{"compound": "Ca2 In6 Mg1", "space_group": "P3̄m1, #164", "method": "r2SCAN", "In 5s PDOS per atom integrated over occupied states": 1.3, "indium 5s band centre (filled states only, Fermi level at zero) [eV]": -5.28, "In 5p PDOS per atom integrated over occupied states": 2.4, "indium 5p band centre (filled states only, Fermi level at zero) [eV]": -2.71}
{"compound": "Ca1 K2 O12 P4", "space_group": "I4̄, #82", "method": "r2SCAN", "ΔEf [eV/atom]": -2.59}
{"compound": "Ag1 Cu2 Zn1", "space_group": "Pmmn, #59", "method": "r2SCAN", "ΔEf [eV/atom]": 0.01}
{"compound": "F1 H6 N1 O2", "space_group": "Pnma, #62", "method": "HSE06", "calculated E_gap [eV]": 6.35}
{"compound": "Mg4 Sr3", "space_group": "I4/mmm, #139", "method": "r2SCAN", "unscreened intraband plasma energy [eV]": 4.36, "minimum unscreened ħω_p over polarizations [eV]": 4.01, "lowest volume plasmon energy Ep [eV]": 9.00, "−Re(ε)/Im(ε) at a wavelength of 633 nm": 1.1, "opaque-surface solar absorptance α_sol [%]": 27, "luminous transmittance of a 10 nm thick film [%]": 39}
{"compound": "Br6 Ge1 In2 Sn1", "space_group": "P4mm, #99", "method": "r2SCAN+rVV10", "effective mass of electrons [m_e]": 0.25}
{"compound": "Ag2 Ge1 Hg1 O4", "space_group": "Fmm2, #42", "method": "HSE06+SOC", "electron effective mass along the lightest direction [m_e]": 0.18, "largest eigenvalue of the electron effective-mass tensor [m_e]": 0.34, "me* (DOS) [m_e]": 0.27, "CB effective density of states at room temperature [per cm³]": 3.5e+18, "mh* [m_e]": 2.6, "smallest eigenvalue of the hole effective mass tensor [m_e]": 1.9}
{"compound": "Ca8PdPt2", "space_group": "Cm", "method": "r2SCAN", "mean Bader charge on calcium atoms [e]": 1.12, "mean Bader charge on palladium atoms [e]": -2.61, "mean Bader charge on platinum atoms [e]": -3.17}
{"compound": "CsK3Ag2Sb2", "space_group": "Pm", "method": "r2SCAN+rVV10", "me* (DOS) [m_e]": 0.40, "CB effective density of states at room temperature [per cm³]": 6.3e+18, "gap to the next-higher conduction band [eV]": 0.49, "mh* [m_e]": 3.8, "m*_DOS,h [m_e]": 9.6, "effective valence band density of states (300 K) [per cm³]": 7.5e+20}
{"compound": "KGa3Br8", "space_group": "C2/m", "method": "r2SCAN+rVV10", "me* along b [m_e]": 0.70, "electron effective mass along an axis tilted 16 degrees from [101] [m_e]": 1.8, "electron effective mass along an axis tilted 17 degrees from [101̄] [m_e]": 5.7}
{"compound": "C₁₁H₉F₂N₃O₂", "space_group": "P2₁, #4", "method": "r2SCAN+rVV10 shifted to the HSE06 gap", "n(0)": 1.70, "electronic part of the relative permittivity (εel)": 2.91, "n(589 nm)": 1.74, "long-wavelength refractive-index anisotropy": 0.019, "double refraction for 589 nm light": 0.019, "V-number": 30}
{"compound": "Pd2 Ru1 Ti3", "space_group": "P4/mmm, #123", "method": "r2SCAN", "ΔEf [eV/atom]": -0.61}
{"compound": "Ga1 Pt5 Zn4", "space_group": "P4/mmm, #123", "method": "r2SCAN", "remark": "metallic, and in good metals electrons carry most of the heat", "ratio of bulk modulus to shear modulus": 2.87, "longitudinal speed of sound [km/s]": 4.36, "transverse sound velocity [km/s]": 2.12, "mean sound velocity vm [km/s]": 2.39, "T_Debye [K]": 293, "κL,min [W/mK]": 0.81}
{"compound": "O8 Pb1 Zr3", "space_group": "I4̄2m, #121", "method": "r2SCAN", "avg. Bader vol. (Pb) [Å^3]": 13.2, "avg. Bader vol. (Zr) [Å^3]": 10.0, "avg. Bader vol. (O) [Å^3]": 12.2}
{"compound": "Au1 Gd1 Pd1 Si2", "space_group": "I4̄m2, #119", "method": "r2SCAN", "free-carrier plasma frequency [eV]": 4.81, "square root of the mean-square Fermi velocity [×10⁵ m/s]": 7.08, "ρ0 × λ [×10⁻¹⁶ Ω m²]": 15.9, "plasma frequency along the direction where it is lowest [eV]": 4.25, "maximum Drude plasma frequency [eV]": 5.76, "ρλ along the most favorable axis [×10⁻¹⁶ Ω m²]": 11.5}
{"compound": "Al5 Ca1 Ir1", "space_group": "P4/mmm, #123", "method": "r2SCAN", "lightness in the CIE L*a*b* color space": 83, "a*": -4, "b*": 11, "CIELAB chroma": 11}
{"compound": "C₁₅H₁₁NO", "space_group": "P1̄, #2", "method": "r2SCAN+rVV10", "electron effective mass m* along a direction tilted 24° from the reciprocal axis a* [m_e]": 2.9, "electron effective mass along an axis tilted 6 degrees from [11̄0] [m_e]": 4.1}
{"compound": "Ca2 Pd3 Y2", "space_group": "R3̄m, #166", "method": "r2SCAN", "lightness in the CIE L*a*b* color space": 81, "a*": -2, "b*": 18, "CIELAB chroma": 18}
{"compound": "La6PtO12", "space_group": "R-3", "method": "r2SCAN", "spin splitting between the valence band edges [eV]": 0.17, "spin splitting between the conduction band edges [eV]": 2.62}
{"compound": "In1 Mg1 Sn6", "space_group": "P4/mmm, #123", "method": "r2SCAN", "Im ε_inter at ħω = 0.5 eV": 211, "Im ε_inter at ħω = 0.75 eV": 124, "Im ε_inter at ħω = 1 eV": 78, "Im ε_inter at ħω = 1.25 eV": 48, "Im ε_inter at ħω = 1.5 eV": 43, "Im ε_inter at ħω = 2 eV": 24}
{"compound": "Ca1 Mg1 Ni4", "space_group": "F4̄3m, #216", "method": "r2SCAN", "mean Bader charge on calcium atoms [e]": 1.24, "mean Bader charge on magnesium atoms [e]": 1.54, "mean Bader charge on nickel atoms [e]": -0.70}
{"compound": "A15 V₃Rh", "method": "r2SCAN", "avg. Bader vol. (V) [Å^3]": 11.0, "avg. Bader vol. (Rh) [Å^3]": 20.5}
{"compound": "C12 La21 Mn8 Sb7", "space_group": "Fm3̄m, #225", "method": "r2SCAN", "N(EF) [per eV per atom]": 0.50}
{"compound": "Ga3 La2 Mn1 Pt4", "space_group": "P4̄m2, #115", "method": "r2SCAN", "N(EF) [per eV per atom]": 0.64}
{"compound": "B4 V1 Zr1", "space_group": "P6/mmm, #191", "method": "r2SCAN", "atomic volume [Å³ per atom]": 9.0}
{"compound": "Ca₂Al(SO₄)₂ClF₂·4H₂O", "space_group": "I4/m, #87", "method": "r2SCAN shifted to the HSE06 gap", "no(589 nm)": 1.54, "n (E ∥ c, λ = 589 nm)": 1.59}
{"compound": "Sc1 Ti2 Zr6", "space_group": "C2/c, #15", "method": "r2SCAN", "net magnetic moment μ [μB per atom]": 0.00}
{"compound": "Na2Mn2RhO6", "space_group": "C2/m", "method": "r2SCAN+U", "first-neighbor distance r(Mn–O) [Å]": 1.92, "first-neighbor distance r(Rh–O) [Å]": 2.04, "first-neighbor distance r(Na–O) [Å]": 2.35}
{"compound": "C₂₂H₂₄Cd₂N₆O₁₄", "space_group": "P1̄, #2", "method": "r2SCAN+rVV10 shifted to the HSE06 gap", "direct optical absorption onset E_onset at 1 μm⁻¹ [eV]": 4.12, "calculated onset energy in excess of the band gap Eg [eV]": 0.03, "direct optical absorption onset E_onset at 10 μm⁻¹ [eV]": 4.12, "coefficient of direct absorption for 589 nm light [per μm]": 0.00, "photovoltaic efficiency limit of a 0.5 μm film from direct optical transitions [%]": 0.0}
{"compound": "Fe3Co4Ir", "space_group": "P4/mmm", "method": "r2SCAN", "avg. Bader vol. (Fe) [Å^3]": 10.7, "avg. Bader vol. (Co) [Å^3]": 11.2, "avg. Bader vol. (Ir) [Å^3]": 17.8}
{"compound": "Lu2 Te3", "space_group": "Fddd, #70", "method": "r2SCAN+rVV10", "me*[100] [m_e]": 0.29, "electron effective mass along c [m_e]": 0.30, "me* along b [m_e]": 0.36}
{"compound": "F5 Li2 V1", "space_group": "C2/c, #15", "method": "HSE06", "calculated E_gap [eV]": 3.74}